Simulation summary

formula; case; theory; remark; stable defect charge from VBM to CBM of amorphous In₃GaZn₂O₈ [e]
Sn_In defect near the interface between amorphous HfO₂ and the amorphous In₃GaZn₂O₈ beneath it; site in the amorphous In₃GaZn₂O₈ film, 6.3 Å off interface 2, CN = 5 (O); r2SCAN; "one site in one model; shallow levels aren't counted"; 1